First-principles data

compound	system	theory	remark	O K-edge absorption onset shift relative to the same atom without the defect [eV]	O K-edge XANES centroid shift (same atom, with defect minus without) [eV]
amorphous In-Ga-Zn oxide (In:Ga:Zn = 2:3:1)	O atom (of a hydroxyl; neighbours Ga at 2.01 Å (which has 5 O), In at 2.18 Å (6 O), In at 2.38 Å (6 O); H at 0.972 Å; 0.97 Å from the defect) at interstitial H (charge +1; as a hydroxyl; nearest metals Ga at 2.5 Å, In at 2.6 Å, In at 2.8 Å, In at 2.8 Å and In at 3.1 Å)	LAK with a full core hole on r2SCAN geometries	such values missed their lab check; a learned potential made the glass	2.21	0.85